Within r2SCAN+rVV10, zinc blende Al0.75Sc0.25N with Ge on 18.8% of the cation sites and compensating vacancies on 6.25% of the cation sites (stress-free, one quasi-random Al24Sc12Ge9N48 cell) is found to have an effective coordination number of Al of 3.9, a mean bond length of Al of 1.896 Å, an effective coordination number of Sc of 3.9, a mean bond length of Sc of 2.082 Å, an effective coordination number of Ge of 3.9 and a mean bond length of Ge of 1.872 Å. Within B2GP-PLYP-D3(BJ)//ωB97X-D3(BJ), the gas-phase dissociative electron attachment e⁻ + HfCpCl2 → HfCpCl⁻ + Cl (remark: not checked against measurements) is found to have a thermochemical threshold energy at 0 K of 4.57 eV.